Calculated properties

SrIr₂Al₅ (#71) by r2SCAN meta-GGA => electrons per atom (filled shells, Ir 5d) 8.3, band centre from the Fermi level (filled shells, Ir 5d) -3.21 eV, electrons per atom (filled shells, Al 3p) 2.2, band centre from the Fermi level (filled shells, Al 3p) -3.42 eV